First-principles data

| Compound | System | Theory | Remark | Result |
|---|---|---|---|---|
| free-standing (110) slab of monoclinic (P21/c) ZrO2 with 8 cation layers | top and bottom surfaces each with 1 × (3 O exchanged for 2 N) per 39 Å² cell | r²SCAN+rVV10 | not checked against measurements | interlayer relaxation between cation layers 1 and 2 relative to the bulk (numbered from the surface, averaged over both faces) -3.7 %; interlayer relaxation between cation layers 2 and 3 relative to the bulk (numbered from the surface, averaged over both faces) -2.5 %; interlayer relaxation between cation layers 3 and 4 relative to the bulk (numbered from the surface, averaged over both faces) 2.5 %; interlayer relaxation between cation layers 4 and 5 relative to the bulk (numbered from the surface, averaged over both faces) -0.6 % |
| a free-standing (100) film of 8 cation layers cut from tetragonal (P42/nmc) HfO2 | indexed on a 3.6 × 3.6 × 5.2 Å cell, with 4 H2O taken up on each face per 37 Å² cell | r²SCAN+rVV10 | not checked against measurements; it may have no barrier to the lower form; some molecules are loosely bound and turn easily; sensitive to the arrangement of H; only metastable | cation interlayer relaxation Δd_1,2 vs. bulk (counted from the higher-E_vac surface) -10.9 %; cation interlayer relaxation Δd_2,3 vs. bulk (counted from the higher-E_vac surface) 7.9 %; cation interlayer relaxation Δd_3,4 vs. bulk (counted from the higher-E_vac surface) -3.6 %; cation interlayer relaxation Δd_4,5 vs. bulk (counted from the higher-E_vac surface) 4.0 %; cation interlayer relaxation Δd_5,6 vs. bulk (counted from the higher-E_vac surface) -5.5 %; cation interlayer relaxation Δd_6,7 vs. bulk (counted from the higher-E_vac surface) 11.6 % |
| unsupported (100) thin film of I41/amd anatase TiO2 with a thickness of 3 metal-atom layers | clean surface | r²SCAN+rVV10 | this method missed its lab check; it may have no barrier to the lower form; only metastable | interlayer relaxation between cation layers 1 and 2 relative to the bulk (numbered from the surface, averaged over both faces) -3.9 % |
| unsupported 2-cation-layer (001) slab cleaved from ferroelectric o-Hf0.5Zr0.5O2 (Pca21) | bulk P_s along c, interleaved Hf and Zr atomic layers, nothing adsorbed, faces named from the direction of P_s as cut | r²SCAN+rVV10 | this method missed its lab check; the film left that phase as it relaxed, and what it became depends on the search | relative change in interlayer spacing from the bulk value for cation layers 1 and 2 (layer 1 at the positive face of the polarisation) 9.1 % |